First-principles data

r2SCAN meta-GGA predicts that PrInSn2 [P4/mmm] (remark: 4f moments left out) has a net magnetic moment of 0.00 μB/atom.
r2SCAN+rVV10 gives orthorhombic Na$_3$PSe$_2$S$_2$ [No. 42] a largest coupling of a longitudinal thickness vibration of 14.2 %, a largest longitudinal piezoelectric strain coefficient of 32.1 pC/N, a largest longitudinal piezoelectric stress coefficient of 0.73 C/m², a largest transverse coefficient e31,f of a clamped film of 0.69 C/m², a largest longitudinal piezoelectric voltage coefficient of 290.0 mV m/N and a largest harvesting figure e31,f²/ε of 4.7 GPa.
r2SCAN meta-GGA gives orthorhombic BaBiAuO$_2$ [No. 63] a volume of 22.8 Å³/atom.
DFT (PBEsol) gives rhombohedral RbScP$_2$O$_7$ [No. 160] a highest zone-centre line's slope with pressure of 8.50 cm⁻¹ per GPa, a highest zone-centre line's Grüneisen parameter of 0.84, a highest Raman-active line's slope with pressure of 8.50 cm⁻¹ per GPa, a least Grüneisen parameter of a zone-centre line above 50 cm⁻¹ of -5.51, a bulk modulus under hydrostatic pressure of 108 GPa and a highest vibration at Γ, without the longitudinal shift of 1095 cm⁻¹.
r2SCAN, for the best-conducting or the mean polarisation predicts that LiBa2AgTe4 [P-4m2] has an energy of the lowest plasmon for the best-conducting or the mean polarisation of 1.94 eV.
Experimentally, SiO2 (quartz, P3121) has a size of the birefringence of 0.009 (amethyst quartz) and a refractive index of 1.5442 (at 589 nm, 293 K). r2SCAN, of the electrons alone, at long wavelengths predicts that SiO2 [Pmn21] has a birefringence of 0.010 and a refractive index of 1.464.
time-dependent LDA gives cubic K$_2$TcCl$_6$ [No. 225] a main peak of electron energy loss by TDDFT of 23.3 eV.
r2SCAN meta-GGA gives orthorhombic GeBr$_2$ [No. 58] a hole mass in the heaviest direction of 0.60 mₑ, a density-of-states mass of the holes of 0.88 mₑ, a holes' distance to the next band at their edge of 1.40 eV and a holes' least distance to the next band, among the states near their edge of 1.23 eV.
r2SCAN+rVV10 gives orthorhombic K$_2$Ge$_3$O$_7$ [No. 36] a formation energy of -1.86 eV/atom.
r2SCAN meta-GGA predicts that MgNiGa5 [P4/mmm] has a shear modulus of 18 GPa and a Young's modulus of 50 GPa.
r2SCAN+U predicts that monoclinic Li$_2$CoRhO$_4$ [No. 6] (NSP calculation) has a density of 5.62 g/cm³.
r2SCAN meta-GGA predicts that tetragonal BaMnAsF [No. 129] has a density-of-states mass of the electrons of 5.53 mₑ, an electron mass in the lightest direction of 1.98 mₑ, an electron mass in the heaviest direction of 13.31 mₑ, an electrons' distance to the next band at their edge of 0.00 eV, a density-of-states mass of the holes of 3.40 mₑ and a hole mass in the lightest direction of 0.48 mₑ.
r2SCAN+rVV10 with independent particles and r2SCAN+rVV10's gap gives tetragonal MgIn$_2$SnP$_4$ [No. 82] an electronic permittivity by independent particles of 9.35 and a spread of the onset of absorption between polarisations of 0.06 eV.
r2SCAN meta-GGA gives trigonal AgPbSeI [No. 156] a density of 6.72 g/cm³, an energy above competing phases of 47 meV/atom and a cohesive energy of 2.82 eV/atom.
r2SCAN+rVV10 gives NaCl-type LuBi a volume of 29.3 Å³/atom.
r2SCAN meta-GGA gives tetragonal LiSb$_2$ [No. 127] a width of the clear window above the lowest plasmon of 0.00 eV, a width of the hyperbolic range of photon energy of 0.00 eV, a chroma C* of 3, a lightness L* of 88, a redness a* of -1 and a yellowness b* of -3.
r2SCAN+rVV10 gives Tl3PO3S [R-3] a density of 7.29 g/cm³, an energy above competing phases of 78 meV/atom and a cohesive energy of 4.12 eV/atom.
G0W0 with spin-orbit coupling gives tetragonal Cs$_3$CdCl$_5$ [No. 140] a calculated band gap of 6.67 eV.
r2SCAN meta-GGA gives trigonal Tl$_2$CoPt$_3$Se$_6$ [No. 164] a volume of 21.9 Å³/atom.
r2SCAN meta-GGA gives rhombohedral Pr$_2$MgAu$_4$Hg$_2$ [No. 166] a density of 12.08 g/cm³ and a states at Fermi level of 0.59 per eV per atom.
r2SCAN meta-GGA gives trigonal Li$_2$BeC [No. 156] a net magnetic moment of 0.00 μB/atom.
PBEsol, from the Fermi surface gives cubic Rb$_2$AuTl [No. 225] a mean plasma frequency of 4.38 eV.
linear response in PBEsol gives orthorhombic LaNiHg$_2$ [No. 63] an electron-phonon coupling λ of 0.30.
r2SCAN meta-GGA gives tetragonal Pd$_9$Hg$_2$Pb [No. 107] a volume of 16.4 Å³/atom.